Calculated properties

Task: estimate the DD-PBE0 on HSE06 geometries result for F on O's site next to Y on Hf's site in HfO2 (Pca21) (charge -1, spin 1/2, on the O site with 3 Hf at a mean 2.10 Å, about C1 symmetry, nucleus: Hf with 7 O at 2.04 to 2.27 Å, 5.75 Å from the atom with the most spin) (remark: this charge is never the stable one; the electron may be partly the host's own).
Answer: N↑ − N↓ in the atom's Voronoi cell 0.004 electrons

Task: estimate the PBEsol on HSE06 geometries result for the vacancy–phosphorus complex (VC–PSi) in 3C-carborundum (3C polytype, charge 0, spin 1/2, about Cs symmetry, nucleus: Si with 4 C at 1.87 to 1.89 Å, 3.03 Å from the atom with the most spin) (remark: another electronic state than HSE06's).
Answer: N↑ − N↓ in the atom's Voronoi cell 0.014 electrons

Q: What does HSE give for the gallium–gold complex (GaSi–AuSi) in diamond cubic elemental silicon (Fd-3m, cubic) (charge -1, spin 1/2, about Cs symmetry, nucleus: Au with 3 Si at 2.36 to 2.39 Å and 1 Ga at 2.65 Å, part of the defect, 2.39 Å from the atom with the most spin)?
A: The N↑ − N↓ in the atom's Voronoi cell is 0.184 electrons, the site-projected net spin of s character (PAW sphere) is -0.003 electrons, the N_p↑ − N_p↓ in the atom's PAW sphere is 0.083 electrons and the d-orbital spin population in the atom's PAW sphere is 0.046 electrons.